Simulation summary

compound & space group & system & functional & result & experimental value \\
\hline
NbNi₉Sn₂ & P4/mmm, No. 123 & interstitial Be atom (Beᵢ) & r2SCAN meta-GGA & binding energy of one added Be atom -0.54 eV; volume that one added Be atom takes up 8.9 Å³; change of the cell's net moment with one Be atom added 0.00 μB & - \\
Hf₃N₄Sc₂ & P-3m1, No. 164 & - & r2SCAN meta-GGA & density 9.84 g/cm³; energy above competing phases 11 meV/atom; cohesive energy 7.03 eV/atom; states at Fermi level 0.34 per eV per atom & - \\
CaLiN & Pnma, No. 62 & - & HSE06 hybrid DFT & computed band gap 2.41 eV & - \\
CTbTh & R3m, No. 160 & - & r2SCAN+D4 & volume 23.9 Å³/atom & - \\
CeCuPdSi₂ & I-4m2, No. 119 & - & r2SCAN meta-GGA & largest atomic moment 0.80 μB; magnetisation 0.00 T; size of the spin polarisation at Fermi level 0.00 % & - \\
Be₁₇Ta₂ & R-3m, No. 166 & - & r2SCAN meta-GGA & density 5.14 g/cm³; energy above competing phases -26 meV/atom; cohesive energy 4.43 eV/atom; states at Fermi level 0.19 per eV per atom & density = 5.041 g/cm³ (X-ray density) \\
AlCuMg₂Se₄ & I-42m, No. 121 & - & HSE06 with spin-orbit coupling where it matters, at 300 K & density-of-states mass of the holes in HSE06 1.47 mₑ & - \\
BaCuBr3 & Pnma & - & r2SCAN+rVV10 & bulk modulus 28 GPa & - \\
ZnO2 & Pa-3 & - & HSE06 hybrid DFT & computed least direct gap 4.64 eV; density 5.55 g/cm³; energy above competing phases 255 meV/atom & density = 5.6 g/cm³ (cubic, X-ray density, Z = 4) \\
Ba₅Ge₂N₆ & P2₁2₁2₁, No. 19 & - & G0W0 with spin-orbit coupling & computed band gap 2.67 eV & - \\
Ge₂LiN₃ & Cmc2₁, No. 36 & (110) surface plane & r2SCAN meta-GGA & surface energy 1.52 J/m2 & - \\
InMg₂N₄Sb & Pmn2₁, No. 31 & - & DD-r2SCANH with spin-orbit coupling & computed band gap 2.71 eV & - \\